| compound | space group | theory | remark | magnetic moment [μB per atom] |
|---|---|---|---|---|
| CaMnAl2O6 | P21/c | r²SCAN+U | - | 0.00 |
| Mg5CrAs4 | C2/m, monoclinic | r²SCAN+rVV10 | - | 0.00 |
| TiVO4 | C2/m, monoclinic | r²SCAN+U | - | 0.00 |
| BaPrZnSbO6 | R3, rhombohedral | r2SCAN meta-GGA | 4f moments left out | 0.00 |
| PrEuTiO4 | P4/nmm, tetragonal | r²SCAN+U | 4f moments left out; the magnetic order is undecided | 0.97 |
| V2MnCo3Si2 | Pn-3m, cubic | r2SCAN meta-GGA | - | 0.50 |
| Bi2SnO4 | P2_1, monoclinic | r²SCAN+rVV10 | - | 0.00 |
| IrGe | P6_3/mmc, hexagonal | r2SCAN meta-GGA | - | 0.00 |
| Ca2InSn2 | P4/mnc, tetragonal | r2SCAN meta-GGA | - | 0.00 |
| Sc6Os7Al8Si8 | Fm-3m, cubic | r2SCAN meta-GGA | - | 0.00 |
| V5S6 | P6_322, hexagonal | r2SCAN meta-GGA | - | 0.09 |
| AuGaAl | R-3m, rhombohedral | r2SCAN meta-GGA | - | 0.00 |